First-principles data

When the hydrolysis of the Si–H bond of the silicon cluster model Si(SiH3)3-H in water (etchant at 1 mol/L, no additional explicit waters, direct adduct-free path) is calculated with ωB97M-V/SMD//B3LYP-D4 (remark: this method missed its lab check), the gas-phase electronic part of the Gibbs energy barrier at 25 °C is 167.4 kJ/mol, the continuum solvation part of the Gibbs energy barrier at 25 °C is 3.0 kJ/mol, the zero-point part of the Gibbs energy barrier at 25 °C is -6.1 kJ/mol, the thermal enthalpy part of the Gibbs energy barrier at 25 °C is -2.4 kJ/mol and the entropic (-TΔS) part of the Gibbs energy barrier at 25 °C is 27.7 kJ/mol. We ran ωB97M-V/SMD//B3LYP-D4 on the aqueous oxidation of the Si-H bond in SiH3-H by H2O2 with HF (microsolvated by 3 additional waters, 1 M etchant with its components preassociated, oxidation in a single step) (remark: this method missed its lab check) and found that its gas-phase electronic part of the Gibbs energy barrier at 25 °C is 124.1 kJ/mol, its continuum solvation part of the Gibbs energy barrier at 25 °C is -25.6 kJ/mol, its zero-point part of the Gibbs energy barrier at 25 °C is 1.0 kJ/mol, its thermal enthalpy part of the Gibbs energy barrier at 25 °C is -1.3 kJ/mol and its entropic (-TΔS) part of the Gibbs energy barrier at 25 °C is 41.5 kJ/mol. When the aqueous cleavage of the Si-O bond of SiF3-OSi(OH)3 (a cluster model of SiO2) by water (helped by F⁻) (3 further explicit waters, etchant at 1 mol/L, associative path) is calculated with ωB97M-V/SMD//B3LYP-D4 (remark: this method missed its lab check; another of the molecules may react from a side branch more easily), the gas-phase electronic part of the Gibbs energy barrier at 25 °C is 83.2 kJ/mol, the continuum solvation part of the Gibbs energy barrier at 25 °C is -46.7 kJ/mol, the zero-point part of the Gibbs energy barrier at 25 °C is -2.8 kJ/mol, the thermal enthalpy part of the Gibbs energy barrier at 25 °C is -4.9 kJ/mol and the entropic (-TΔS) part of the Gibbs energy barrier at 25 °C is 12.0 kJ/mol. We ran ωB97M-V/SMD//B3LYP-D4 on aqueous Si-O scission with F⁻ as the etching species (SiF3-OSiH3 cluster for SiO2) (associative attack at 1 molar etchant, with 4 more water molecules included explicitly) (remark: this method missed its lab check) and found that its gas-phase electronic part of the Gibbs energy barrier at 25 °C is 40.0 kJ/mol, its continuum solvation part of the Gibbs energy barrier at 25 °C is -10.1 kJ/mol, its zero-point part of the Gibbs energy barrier at 25 °C is -0.1 kJ/mol, its thermal enthalpy part of the Gibbs energy barrier at 25 °C is -3.6 kJ/mol and its entropic (-TΔS) part of the Gibbs energy barrier at 25 °C is 7.8 kJ/mol. When the aqueous cleavage of the Si-H bond of Si-H on the dimer of a nine-atom cage cut from Si(100) and capped with H (a cluster model of silicon) by water (helped by NH3) (associative attack at 1 molar etchant, with 3 more water molecules included explicitly) is calculated with ωB97M-V/SMD//B3LYP-D4 (remark: this method missed its lab check), the gas-phase electronic part of the Gibbs energy barrier at 25 °C is 75.8 kJ/mol, the continuum solvation part of the Gibbs energy barrier at 25 °C is -17.5 kJ/mol, the zero-point part of the Gibbs energy barrier at 25 °C is -7.6 kJ/mol, the thermal enthalpy part of the Gibbs energy barrier at 25 °C is -1.2 kJ/mol and the entropic (-TΔS) part of the Gibbs energy barrier at 25 °C is 58.9 kJ/mol. When the aqueous oxidation of the Si-Si bond of SiH3-SiH3 (a cluster model of silicon) by H2O2 (6 further explicit waters, etchant at 1 mol/L, multistep oxidation) is calculated with ωB97M-V/SMD//B3LYP-D4 (remark: this method missed its lab check), the gas-phase electronic part of the Gibbs energy barrier at 25 °C is 107.6 kJ/mol, the continuum solvation part of the Gibbs energy barrier at 25 °C is -24.6 kJ/mol, the zero-point part of the Gibbs energy barrier at 25 °C is -1.5 kJ/mol, the thermal enthalpy part of the Gibbs energy barrier at 25 °C is -0.6 kJ/mol and the entropic (-TΔS) part of the Gibbs energy barrier at 25 °C is 48.5 kJ/mol. We ran ωB97M-V/SMD//B3LYP-D4 on the aqueous cleavage of the Si-C bond of Si(OH)2F-CH2SiH3 (a cluster model of SiC or SiCO) by HF with H3O⁺ (reactants plus 3 explicit H2O, preformed etchant complex conc. 1 M, associative mechanism) (remark: this method missed its lab check) and found that its gas-phase electronic part of the Gibbs energy barrier at 25 °C is 27.6 kJ/mol, its continuum solvation part of the Gibbs energy barrier at 25 °C is 48.9 kJ/mol, its zero-point part of the Gibbs energy barrier at 25 °C is 13.9 kJ/mol, its thermal enthalpy part of the Gibbs energy barrier at 25 °C is -2.4 kJ/mol and its entropic (-TΔS) part of the Gibbs energy barrier at 25 °C is 61.2 kJ/mol. When the aqueous oxidation of the Si-H bond of Si(SiH3)2(OH)-H (a cluster model of silicon) by H2O2 with HF (3 further explicit waters, etchant at 1 mol/L, its parts already together, multistep oxidation) is calculated with ωB97M-V/SMD//B3LYP-D4 (remark: this method missed its lab check), the gas-phase electronic part of the Gibbs energy barrier at 25 °C is 100.7 kJ/mol, the continuum solvation part of the Gibbs energy barrier at 25 °C is -29.7 kJ/mol, the zero-point part of the Gibbs energy barrier at 25 °C is -7.2 kJ/mol, the thermal enthalpy part of the Gibbs energy barrier at 25 °C is -0.2 kJ/mol and the entropic (-TΔS) part of the Gibbs energy barrier at 25 °C is 51.7 kJ/mol. We ran ωB97M-V/SMD//B3LYP-D4 on aqueous HF/H3O⁺ etching of the Si-N bond of SiF2-NH within the SiF2NH(SiH2NH)2 ring (cluster representing silicon nitride) (reactants plus 3 explicit H2O, preformed etchant complex conc. 1 M, associative mechanism) (remark: this method missed its lab check; ωB97M-V's Si-N barriers are far below those from measured etch rates) and found that its gas-phase electronic part of the Gibbs energy barrier at 25 °C is -68.1 kJ/mol, its continuum solvation part of the Gibbs energy barrier at 25 °C is 36.7 kJ/mol, its zero-point part of the Gibbs energy barrier at 25 °C is 6.4 kJ/mol, its thermal enthalpy part of the Gibbs energy barrier at 25 °C is 6.1 kJ/mol and its entropic (-TΔS) part of the Gibbs energy barrier at 25 °C is 43.2 kJ/mol. We ran ωB97M-V/SMD//B3LYP-D4 on the aqueous cleavage of the Si-O bond of Si(OH)3-OSi(CH3)3 (a cluster model of a silylated oxide or low-k film) by F⁻ (associative attack at 1 molar etchant, with 3 more water molecules included explicitly) (remark: this method missed its lab check) and found that its gas-phase electronic part of the Gibbs energy barrier at 25 °C is -104.3 kJ/mol, its continuum solvation part of the Gibbs energy barrier at 25 °C is 97.5 kJ/mol, its zero-point part of the Gibbs energy barrier at 25 °C is 16.9 kJ/mol, its thermal enthalpy part of the Gibbs energy barrier at 25 °C is -7.4 kJ/mol and its entropic (-TΔS) part of the Gibbs energy barrier at 25 °C is 72.8 kJ/mol. When the aqueous cleavage of the In-O bond of In(OH)2(H2O)-OSn(OH)3 (a cluster model of an oxide of In, Ga, Zn or Sn, such as IGZO or ITO) by water (hydrolysis in pure water, 3 additional explicit water molecules) is calculated with ωB97M-V/SMD//B3LYP-D4 (remark: this method missed its lab check; the metal has fewer neighbors than in many solids, so may react far more easily than its film; the metal may hold too few waters; ωB97M-V's barriers on metals are below measured ones; forms with a further bridge, which can be much lower, were left out), the gas-phase electronic part of the Gibbs energy barrier at 25 °C is -37.6 kJ/mol, the continuum solvation part of the Gibbs energy barrier at 25 °C is 82.3 kJ/mol, the zero-point part of the Gibbs energy barrier at 25 °C is 1.5 kJ/mol, the thermal enthalpy part of the Gibbs energy barrier at 25 °C is -3.1 kJ/mol and the entropic (-TΔS) part of the Gibbs energy barrier at 25 °C is 5.3 kJ/mol. When the aqueous-phase reaction Si(OH)3-Si(GeH3)3 + HF2⁻ (Si–Si cleavage, SiGe cluster model) (associative attack at 1 molar etchant, with 3 more water molecules included explicitly) is calculated with ωB97M-V/SMD//B3LYP-D4 (remark: this method missed its lab check), the gas-phase electronic part of the Gibbs energy barrier at 25 °C is -105.9 kJ/mol, the continuum solvation part of the Gibbs energy barrier at 25 °C is 79.6 kJ/mol, the zero-point part of the Gibbs energy barrier at 25 °C is 15.8 kJ/mol, the thermal enthalpy part of the Gibbs energy barrier at 25 °C is -2.9 kJ/mol and the entropic (-TΔS) part of the Gibbs energy barrier at 25 °C is 62.3 kJ/mol.